Simulation summary

Within PBEsol, adsorbed O* on the (111) facet of Rh (Fm-3m) (unreconstructed vicinal (557) surface with A-type steps (close-packed, square microfacet), terrace width 13.1 Å, one O per 8.0 Å of step length, O in the hcp hollow site at the terrace center, bound to 3 terrace Rh atoms) (remark: converged only to about 0.04 eV) is found to have a work function change relative to the clean surface of 0.11 eV.
Within PBEsol, the Si impurity on the (0001) surface of Ru (P6₃/mmc) (non-reconstructed (01-19) vicinal with terraces of mean width 10.5 Å bounded alternately by A and B steps, Si adatoms decorating the close-packed A step (square-faceted riser) at a line density of 1 per 8.1 Å) (remark: converged only to about 0.04 eV) is found to have a work function change relative to the clean surface of 0.04 eV.
Adsorbed F* on the (111) facet of Cu (Fm-3m) (non-reconstructed (557) slab, terraces 12.4 Å across, F at the (100)-type close-packed step, line density 1/(7.6 Å), F–Cu bonds: 2 to the step edge) was studied in PBEsol (remark: converged only to about 0.04 eV), where its work function change relative to the clean surface equals 0.44 eV.
Adsorbed Cl* on the (111) facet of Ag (Fm-3m) (hcp-hollow adsorption of Cl midway between close-packed steps (type B, triangular microfacet), 3-fold coordinated by terrace Ag, Cl–Cl spacing 8.6 Å in the step direction, unreconstructed vicinal (332) with 13.2 Å terraces) was studied in PBEsol (remark: converged only to about 0.04 eV), where its work function change relative to the clean surface equals 0.15 eV.
The Ag impurity on the (110) surface of Mo (Im-3m) (surface: vicinal (5 4 -1), unreconstructed, step direction: [1-11], terrace width: 11.5 Å, line density: 1 Ag per 8.1 Å of step, site: terrace center, top layer, substituting Mo) was studied in PBEsol (remark: converged only to about 0.04 eV), where its work function change relative to the clean surface equals 0.02 eV.